Formula, Case, Method, Remark, Transition-state energy (relative to the separated reactants) [eV], Activation barrier (from the adsorbed state) [eV], "Shift of the transition-state energy by the inhibitor (inhibited less uninhibited surface, each at its best site) [eV]", Reaction energy (from the separated reactants to the adsorbed products) [eV], Reaction energy (from the separated reactants to the separated products) [eV]
amorphous SiO2 with 4.1 OH per nm², "reaction Ru(chd)(CO)3 → Ru(chd)(CO)2* + CO (Ru(chd)(CO)3 = tricarbonyl(1,3-cyclohexadiene)ruthenium) at a full inhibitor layer of acetic acid (bound by AcOH + OH* → C2H3O2* + H2O; 3.4 per nm²), less one molecule per cell,, 1.45 nm² cell", optB88-vdW//r2SCAN+rVV10, not checked against measurements; one patch of a glass that a learned potential made; the slab has a lower form, 0.61, 1.47, 0.02, 0.47, 0.67